Calculated properties

MnP-type NiGe, (001) surface plane, 5.7 Å slab by LDA → D(E) averaged from about 0.2 eV below to about 0.2 eV above EF 0.549 states/eV per atom
NiTeSe [P3m1, no. 156], (11-20) surface plane, 5.6 Å slab by GGA-PBE → D(E) averaged from about 0.2 eV below to about 0.2 eV above EF 0.733 states/eV per atom
TaSiC2 [R3m, no. 160] by GGA-PBE → D(E) averaged from about 0.2 eV below to about 0.2 eV above EF 0.370 states/eV per atom, mean Fermi velocity ⟨vF⟩ 3.841 10⁵ m/s
Ba2N [R-3m, no. 166], (11-20) surface plane, 9.9 Å slab by WC → D(E) averaged from about 0.2 eV below to about 0.2 eV above EF 0.456 states/eV per atom
aurostibite (AuSb2), (001) surface plane, 13.6 Å slab by r²SCAN → D(E) averaged from about 0.2 eV below to about 0.2 eV above EF 0.359 states/eV per atom
PtNi3 [C2/m] by GGA-PBE → D(E) averaged from about 0.2 eV below to about 0.2 eV above EF 1.571 states/eV per atom, spin polarization ratio near the Fermi energy -72.76 %, largest on-site spin moment 0.741 Bohr magnetons
GaInNAs [P3m1, no. 156] by RPBE → D(E) averaged from about 0.2 eV below to about 0.2 eV above EF 0.295 states/eV per atom
1T-NbSe2 [P-3m1], sheet, 4 layers by GGA-PBE → D(E) averaged from about 0.2 eV below to about 0.2 eV above EF 0.559 states/eV per atom
YVS6 [Pm] by rVV10 → D(E) averaged from about 0.2 eV below to about 0.2 eV above EF 0.312 states/eV per atom
WTaN2 [P-6m2, no. 187], (11-20) surface plane, 7.3 Å slab by r²SCAN → D(E) averaged from about 0.2 eV below to about 0.2 eV above EF 0.441 states/eV per atom
rock-salt ZrN [Fm-3m, no. 225], (110) surface plane, 9.7 Å slab by GGA-PBEsol → D(E) averaged from about 0.2 eV below to about 0.2 eV above EF 0.362 states/eV per atom
Mo2AsP [Pmc21], (010) surface, 6.4 Å film by LDA → D(E) averaged from about 0.2 eV below to about 0.2 eV above EF 0.694 states/eV per atom
VTaN2 [P-6m2, no. 187] by r²SCAN (remark: doubtful) → D(E) averaged from about 0.2 eV below to about 0.2 eV above EF 0.061 states/eV per atom
rhombohedral perovskite CuLaO3, (11-20) surface plane, 8.2 Å slab by LDA → D(E) averaged from about 0.2 eV below to about 0.2 eV above EF 0.441 states/eV per atom
Fe2CoMn [P4/mmm], (110) surface, 3.9 Å film by r²SCAN → D(E) averaged from about 0.2 eV below to about 0.2 eV above EF 0.911 states/eV per atom, spin polarization ratio near the Fermi energy -63.11 %, largest on-site spin moment 3.595 Bohr magnetons
Ir3Sc, (111)-oriented slab, film thickness ~9 Å by r²SCAN → D(E) averaged from about 0.2 eV below to about 0.2 eV above EF 0.933 states/eV per atom